Computed values

HSE gives an ultrathin sheet of TiMo4S8Se2 (remark: doubtful) an electron affinity of 5.83 eV.

GGA-PBEsol predicts that a neutral K vacancy (11-fold site) in K2AuAsS4 (P21/m) (32-atom cell, from the pure elements) has a formation energy of 3.63 eV.

HSE06+D3(BJ) predicts that Bi_Se (site 1 of 2) in Ga2SeS (No. 31) (1-in-8 replacement) has a calculated widest gap near the Fermi level of 1.101 eV and a calculated gap between filled and empty levels of 0.000 eV.

HISS predicts that the palladium silver telluride Pd5Ag2Te (No. 107) has a density of states within about 0.4 eV of the Fermi level of 0.251 states/eV per atom.

OFR2 predicts that N substituting for C (next to 3 Cr and 3 Ti) in TiCr3C2Si2 (P3m1) (1 in 8) (remark: doubtful) has a density of states within about 0.4 eV of the Fermi level of 0.674 states/eV per atom, a spin polarisation near the Fermi level of -2.25 %, a net spin moment of the cell of 5.052 μB and a largest spin moment on one atom of 1.217 μB.

vdW-DF-cx predicts that neutral H_i in vanadium manganese gallium carbide V3MnGa2C2 (No. 156) (simulation box of 32 atoms) (remark: doubtful) has a net spin moment of the cell of 9.526 μB.

PET-OMat-S (machine-learned potential) predicts that SnPb5SeTe2S3 (No. 6) has a bulk modulus of 28 GPa.

HISS gives neutral V_P (site 2 of 4) in InAl4P4As (No. 44) (simulation box of 30 atoms) a net spin moment of the cell of 1 μB and a largest spin moment on one atom of 0.062 μB.

r²SCAN predicts that the (110) surface of TiWB2 (Amm2) (6.6 Å film) (remark: doubtful: it includes the strain energy of another functional's geometry) has a surface energy of 3.28 J/m2.

r2SCAN+SOC predicts that neutral Cu_i in Zr3NiCu2Al3 intermetallic (No. 157) (simulation box of 27 atoms) has a density of states within about 0.4 eV of the Fermi level of 0.509 states/eV per atom.

rVV10 predicts that Li_Mo in 2H-molybdenum diselenide (1-in-8 replacement) (remark: doubtful: the moment doesn't fit the electron count, so bands are partly filled on this k-mesh) has a net spin moment of the cell of 1.395 μB and a largest spin moment on one atom of 0.284 μB.

HSE gives YPd2Ga intermetallic (No. 62) (remark: doubtful: it includes the strain energy of another functional's geometry) a formation energy of -1.06 eV/atom.